We ran WC on HfMo$_7$ [P4/mmm] and found that its density of states N(E) averaged over approximately E$_F$ ± 0.2 eV is 0.517 states/eV per atom.
We ran DFT (LDA) on SnSiP2 [I-42d] and found that its density of states N(E) averaged over approximately E$_F$ ± 0.2 eV is 0.140 states/eV per atom.
When Hf$_3$Sn [Pm-3n] (at the lattice parameters of Ta$_3$Sn) is calculated with r2SCAN+SOC, the density of states N(E) averaged over approximately E$_F$ ± 0.2 eV is 0.965 states/eV per atom.
When Fe$_7$Pt [Cmmm] is calculated with DFT (PBEsol), the density of states N(E) averaged over approximately E$_F$ ± 0.2 eV is 0.933 states/eV per atom, the spin polarization ratio near the Fermi energy is 14.02 % and the maximum site-projected spin moment is 2.565 Bohr magnetons.
We ran DFT (r2SCAN) on B31 nickel monosilicide ([001], [010] shear strain component = +2.25%) and found that its density of states N(E) averaged over approximately E$_F$ ± 0.2 eV is 0.266 states/eV per atom, its E(ε) − E(0) is 2.268 meV per atom and its τ is 2.680 GPa.
When Au$_3$B$_2$ [Imma] is calculated with DFT (r2SCAN), the density of states N(E) averaged over approximately E$_F$ ± 0.2 eV is 0.313 states/eV per atom.
We ran HSE12s on Pt$_3$Pd$_4$Sn [C2/m] and found that its density of states N(E) averaged over approximately E$_F$ ± 0.2 eV is 0.612 states/eV per atom.
When LiCoN [Pmn2$_1$] ((010) plane strained biaxially by +4.5%, remaining dimensions unchanged) is calculated with WC, the density of states N(E) averaged over approximately E$_F$ ± 0.2 eV is 0.598 states/eV per atom.
We ran DFT (PBEsol) on CoIn$_8$ [P-62m] and found that its density of states N(E) averaged over approximately E$_F$ ± 0.2 eV is 0.438 states/eV per atom.
We ran hybrid DFT (HSE06) on Ca$_2$Co$_3$Cd [R-3m] (120° spin configuration) and found that its density of states N(E) averaged over approximately E$_F$ ± 0.2 eV is 0.379 states/eV per atom and its maximum site-projected spin moment is 1.912 Bohr magnetons.
We ran WC on LuAu$_2$ [P6/mmm] and found that its density of states N(E) averaged over approximately E$_F$ ± 0.2 eV is 0.621 states/eV per atom and its avg. Fermi velocity v$_F$ is 5.950 10⁵ m/s.
When K$_2$Sc$_2$As$_2$O [I4/mmm] is calculated with rev-vdW-DF2, the density of states N(E) averaged over approximately E$_F$ ± 0.2 eV is 0.157 states/eV per atom.
When Sr$_3$PtIn$_3$Sn$_2$ [P-62m] (uniaxial strain ε = +1% along [0001]) is calculated with mBEEF, the density of states N(E) averaged over approximately E$_F$ ± 0.2 eV is 0.368 states/eV per atom.
We ran LAK on Rh$_4$CuAl$_5$ [P4/mmm] (-1.2% (001) biaxial strain) (remark: doubtful) and found that its density of states N(E) averaged over approximately E$_F$ ± 0.2 eV is 0.212 states/eV per atom.
We ran DFT (LDA) on PdAuCu$_3$ [C2/c] ([010], [100] shear strain component = +4.5%) and found that its density of states N(E) averaged over approximately E$_F$ ± 0.2 eV is 0.303 states/eV per atom.
We ran DFT (r2SCAN) on VNi [Pm-3m] and found that its density of states N(E) averaged over approximately E$_F$ ± 0.2 eV is 1.126 states/eV per atom, its avg. Fermi velocity v$_F$ is 3.084 10⁵ m/s, its spin polarization ratio near the Fermi energy is 9.30 % and its maximum site-projected spin moment is 1.616 Bohr magnetons.
When SrAuCuGe2 [I-4m2] is calculated with OFR2, the density of states N(E) averaged over approximately E$_F$ ± 0.2 eV is 0.319 states/eV per atom.
We ran GAM on Ti$_4$C$_2$AsSe [P-6m2] and found that its density of states N(E) averaged over approximately E$_F$ ± 0.2 eV is 0.459 states/eV per atom.
We ran r2SCAN+SOC on CrSi2-type WAl$_2$ and found that its density of states N(E) averaged over approximately E$_F$ ± 0.2 eV is 0.628 states/eV per atom.
When Ti$_4$AuTl$_3$ [P4/mmm] is calculated with SCAN+rVV10, the density of states N(E) averaged over approximately E$_F$ ± 0.2 eV is 0.818 states/eV per atom.
We ran DFT (PBEsol) on WCu$_3$Ni$_4$ [I4/mmm] and found that its density of states N(E) averaged over approximately E$_F$ ± 0.2 eV is 0.645 states/eV per atom.
When MoPt$_4$ [I4/m] ((001) plane strained biaxially by +2.4%, remaining dimensions unchanged) is calculated with DFT (r2SCAN), the density of states N(E) averaged over approximately E$_F$ ± 0.2 eV is 0.931 states/eV per atom, the E(ε) − E(0) is 31.37 meV per atom and the ⟨σ$_∥$⟩ (tension positive) is 12.87 GPa.
When VZn5Ag2 [I4/mmm] is calculated with DFT (r2SCAN), the density of states N(E) averaged over approximately E$_F$ ± 0.2 eV is 0.326 states/eV per atom, the spin polarization ratio near the Fermi energy is -48.74 % and the maximum site-projected spin moment is 1.314 Bohr magnetons.
We ran DFT (PBEsol) on Mn$_5$Ga [Cmmm] and found that its density of states N(E) averaged over approximately E$_F$ ± 0.2 eV is 0.990 states/eV per atom, its spin polarization ratio near the Fermi energy is 38.67 % and its maximum site-projected spin moment is 2.636 Bohr magnetons.